Simulation summary

Task: estimate the r²SCAN+rVV10 result for a freestanding (001)-oriented brookite (Pbca) TiO2 film 6 cation layers thick (-2% biaxially strained bare slab, indexed to a 9.2 × 5.4 × 5.1 Å cell) (remark: not checked against measurements; these methods wrongly put other TiO2 phases below rutile).
Answer: energy relative to the bulk rutile (P42/mnm) phase without strain 355.9 meV per cation and energy of the equally strained crystal that it was cut from relative to the bulk rutile (P42/mnm) phase without strain 9.4 meV per cation

Task: estimate the binary-encounter-Bethe (BEB) theory on Hartree-Fock orbitals with an ωB97M-V threshold result for gaseous SnClI3 (name: chlorotriiodotin) (remark: not checked against measurements).
Answer: peak electron-impact TICS 21.1 Å² and electron energy E_max at peak ionization cross section 57 eV

Q: What does LAK ΔSCF on r²SCAN geometries give for an O atom (of a hydroxyl; neighbours Zn at 2.03 Å (which has 5 O), Zn at 2.07 Å (4 O), In at 2.48 Å (6 O); H at 0.970 Å; 0.97 Å from the defect) at interstitial H (charge -1; as a hydroxyl; nearest metals Zn at 2.4 Å, Zn at 2.5 Å, Zn at 2.6 Å, In at 2.8 Å and Zn at 3.1 Å) in amorphous phase of In-Ga-Zn-O with 1:1:2 cation stoichiometry (remark: a learned potential made the glass; it may ionize in a larger cell; metals trap two of the electrons, and in HSE06 such forms are almost never as stable as charge +1; without the cell's charged background, about 0.2 eV higher per unit of positive charge)?
A: The core-electron binding energy shift ΔCEBE of O 1s from the O mean in the defect-free film is 1.25 eV.

Task: estimate the r²SCAN + spin-orbit coupling + Boltzmann transport with a constant mean free path result for monoclinic Ba3Ge2N2 (P2_1/m, monoclinic) (r2SCAN-optimized geometry with lattice parameters b < a < c) (remark: the same calculation in r2SCAN missed its lab check; without dispersion, so weakly bound layers or chains may lie too far apart; a component's sign depends on the scattering that is assumed; so anisotropic that a polycrystal's value can lie far from the mean; numerically unsure, as it hardly conducts in one direction).
Answer: ordinary RH at 295 K (low-field limit, directional average, negative if electron-like) -6.40 ×10⁻¹⁰ m³/C

Task: estimate the scalar-relativistic r²SCAN result for an isolated neutral Cl–Co atom pair (lab energies for Cl on stationary Co, classical scattering off the repulsive wall of the lowest electronic state found) (remark: not checked against measurements).
Answer: nuclear stopping cross-section Sn(E) at E = 160 eV 219 eV Å², nuclear stopping cross-section Sn(E) at E = 480 eV 398 eV Å², nuclear stopping cross-section Sn(E) at E = 1602 eV 702 eV Å² and nuclear stopping cross-section Sn(E) at E = 4805 eV 994 eV Å²

Task: estimate the RPBE//r²SCAN+rVV10 result for the reaction AsH3(g) → AsH2* + H* (dissociative adsorption) at the two atoms of one dimer (bare Si and bare Si) on clean Si(001)-2×1, with one Ga atom in the nearest like top site that isn't bonded to the site (2.36 nm² cell) (remark: not checked against measurements).
Answer: reactant adsorption energy (negative if bound) -0.33 eV and energy change on going from the separated reactants to the product -1.89 eV

Q: What does HSE06 on r²SCAN geometries give for a PKA on the Si sublattice of cubic ordered Si0.5Ge0.5 (F-43m, cubic) (individual trajectory, 144-atom cell, T = 0 K, struck atom bound to 4 Ge atoms and given 9.95 eV of kinetic energy, directed about 3° from [-1-1-1] and 68° from the direction of a bonding partner, Ge atom 4.1 Å forward along the recoil axis at a lateral offset of 2.1 Å) (remark: not checked against measurements)?
A: The total formation energy of the relaxed residual defects is 7.22 eV.

Task: estimate the r²SCAN+rVV10//rev-vdW-DF2 result for H loss from C2H2* to give CHC* and H* on the Al-terminated (001) facet of θ-CuAl2 already covered by 13.7 O adatoms per nm² (1.46 nm² surface supercell) (remark: the same calculation in rev-vdW-DF2 missed its lab check on clean surfaces' barriers; the surface itself rearranges; the layer rearranges into a lower form than its reference; an adsorbed state may be short-lived; the layer has a lower arrangement that the search missed; counts from the reactant's rearranged layer; may include a further rebuilding of the surface).
Answer: activation barrier relative to the adsorbed reactant 2.05 eV

Q: What does HSE06-D3(BJ)//r²SCAN+rVV10 give for the etch step (*O)Si(OH)3 + H2O(g) + H2O(g) → *OH + H2O(g) + Si(OH)4(g) (H2O breaking the last Si-O back bond, with a second H2O as the proton's relay; once the site has reacted with 1 H2O) on OH-terminated α-quartz SiO2(0001) (geminal silanols, 9.7 OH/nm²) (1.44 nm² supercell) (remark: r2SCAN+rVV10 missed its lab check on barriers; a better way to the gas may need less; a higher saddle may lie on the way)?
A: The overall activation barrier including desorption (largest uphill energy difference from any state to a later one) is 2.38 eV.

Q: What does DD-RSH-CAM give for S on O's site in cubic SrTiO3 (Pm-3m) (remark: a further charge may be stable)?
A: The highest stable charge state is 4 e and the lower limit of the stable charge states is 0.00 e.

Q: What does RPBE give for a 3-atom Rh cluster on TiN(111) terminated by a complete NH layer at the positions of the next N layer (most stable configuration found, no reaction with the surface) (remark: the same calculation in r2SCAN+rVV10 missed its lab check; rests on an intact structure that is metastable against reacting with the surface; an idealized termination)?
A: The cluster binding energy per atom vs. separated adatoms on the surface (positive = bound) is 0.59 eV, the single-atom removal energy, referenced to an isolated adatom on the surface is 1.37 eV, the formation energy per atom relative to the bulk metal is 2.73 eV and the E_bind per atom, free-atom reference (positive = stable) is 2.25 eV.

Task: estimate the HSE06 ΔSCF on r²SCAN geometries result for an O atom (of a hydroxyl; neighbours Ga at 1.87 Å (which has 5 O), In at 2.09 Å (6 O); H at 0.995 Å; 1.0 Å from the defect) at an O vacancy holding two H (charge +2; as one H on metal and a hydroxyl; the missing O was bonded to 2 In, 1 Ga and 1 Zn; nearest metals In at 2.0 Å, Zn at 2.1 Å, Ga at 2.3 Å, In at 2.8 Å and Zn at 3.2 Å) in amorphous InGaZnO4 (remark: a learned potential made the glass; without the cell's charged background, about 0.2 eV higher per unit of positive charge).
Answer: core-electron binding energy shift ΔCEBE of O 1s from the O mean in the defect-free film 1.58 eV

Task: estimate the PBE0-D3(BJ)//ωB97X-D3(BJ) result for the electron-induced heterolytic cleavage GaH3(NH3) → GaH2(NH3)⁺ + H⁻ in the gas phase (remark: not checked against measurements).
Answer: Eth (thermochemical, 0 K) 8.44 eV

Q: What does RPBE//rev-vdW-DF2 give for the reaction H2* → 2 H* on Al/Ni-terminated NiAl(110) precovered with 12.8 Al per nm² (0.94 nm² surface supercell)?
A: The activation barrier relative to the adsorbed reactant is 1.04 eV, the reverse activation barrier from the separately adsorbed products is 1.04 eV, the transition-state energy relative to the gas-phase reactant is 1.05 eV and the transition-state destabilisation relative to the clean surface, both energies referenced to the gas (positive = less stable) is 0.66 eV.

Q: What does PBEsol give for Zr-substituted wurtzite Al0.75Sc0.25N (cation-site fraction 6.25%) with compensating cation vacancies (cation-site fraction 2.08%) ((0001) film, in-plane biaxial strain -3%, a single quasi-random Al32Sc12Zr3N48 configuration) (remark: the same calculation in r2SCAN+rVV10 missed its lab check)?
A: The ε∞ perpendicular to c is 5.48 and the high-frequency dielectric constant parallel to the c axis is 5.79.

Q: What does r²SCAN+rVV10 give for Zr(NEtMe)4 adsorbed on bare Mo(110) (0.65 intact molecules per nm²)?
A: The net Bader charge of the adsorbate is -0.45 e and the adsorbate-induced work-function shift, Δφ is -1.56 eV.

Q: What does rev-vdW-DF2 give for the formation of Al(N(CH3)2)Cl* and Cl* from Al(N(CH3)2)Cl2* on the Al3Ta(110) surface terminated by aluminum (remark: this method puts whole depositions too far uphill)?
A: The reaction energy with each species adsorbed separately is 0.51 eV.

Q: What does r²SCAN+rVV10 give for the reaction Ga(CH3)3(g) → Ga(CH3)2* + CH3* (dissociative adsorption) at the two atoms of one dimer (bare Si and bare Si) on Si(001)-(2×1):H surface, apart from the reacting sites (surface cell area 2.36 nm²)?
A: The zero-point vibrational energy (ZPVE) correction to the reaction energy of the product relative to the separated reactants is 0.08 eV.

Q: What does r2SCAN give for an O atom (of a hydroxyl; neighbours In at 2.18 Å (which has 6 O), In at 2.24 Å (6 O), In at 2.61 Å (5 O); H at 0.975 Å; 0.97 Å from the defect) at interstitial H (charge -1; as a hydroxyl; nearest metals In at 2.4 Å, In at 2.5 Å, Ga at 2.8 Å, In at 2.9 Å and In at 3.0 Å) in amorphous ternary oxide containing indium and gallium in a mole ratio of 1 to 1 (remark: such values missed their lab check; a learned potential made the glass; it may ionize in a larger cell; metals trap two of the electrons, and in HSE06 such forms are almost never as stable as charge +1; includes a lasting rearrangement of the glass; the sign means little, as η is near 1)?
A: The ¹⁷O quadrupole coupling constant (C_Q) is -5.55 MHz and the asymmetry parameter η of the electric field gradient tensor is 0.85.

Q: What does r²SCAN ΔSCF on r²SCAN+rVV10 geometries give for a Cl atom (in ClGe; bonded to Ge) of reacted GeCl4 (split into ClGe (on Ru) and 3 × Cl (on Al and Ru)) on RuAl(110) (clean surface) (at a coverage of 1.00/nm²) (remark: not checked against measurements; other products may be lower)?
A: The Cl 2p3/2 BE shift, initial-state part (adsorbate-free surface WF added, reference: Cl bonded to Ge in gas-phase GeCl4) is -0.75 eV.

Task: estimate the ωB97M-V//r²SCAN+rVV10 result for the reaction CH3* + H* → CH4(g) (recombinative desorption) at two bonded surface atoms (Sc-CH3 and N-H) on otherwise clean GaN(10-10) (1.32 nm² cell) (remark: r2SCAN+rVV10 missed its lab check on barriers).
Answer: forward activation energy 1.25 eV

Q: What does rev-vdW-DF2 give for SiCl2 adsorbed on Ru(0001), with a quarter layer of O in hcp hollows (2×2) (coverage 0.99 per nm², intact) (remark: a bond of the surface opens)?
A: The shortest interfacial Si-Ru bond, adsorbate Si to substrate Ru is 2.33 angstrom.

Task: estimate the ωB97X-D3(BJ) result for gaseous ZrCpCl3 (name: trichloro(cyclopentadienyl)zirconium).
Answer: shortest Zr–C bond length (central atom to ligand) 2.472 angstrom, longest Zr(center)–C(ligand) distance 2.483 angstrom, center-to-ligand Zr-Cl separation 2.350 angstrom, angle between two Zr–Cl bonds 106 degrees and chlorine–zirconium–cyclopentadienyl angle 113 degrees

Task: estimate the r2SCAN result for an In atom (bonded to 6 O; 2.28 Å from the defect) at an O vacancy holding one H (charge -1; as H on metal; the missing O was bonded to 2 In and 2 Zn; nearest metals Zn at 1.8 Å, In at 2.0 Å, In at 2.3 Å, Zn at 2.4 Å and Zn at 3.3 Å) in amorphous ternary oxide containing indium and zinc in a mole ratio of 1 to 3 (remark: such values missed their lab check, which had only other elements; a learned potential made the glass; it may ionize in a larger cell; metals trap two of the electrons, and in HSE06 such forms are almost never as stable as charge +1).
Answer: nuclear quadrupole interaction constant C_Q(¹¹⁵In) 211 MHz and asymmetry parameter η of the electric field gradient tensor 0.81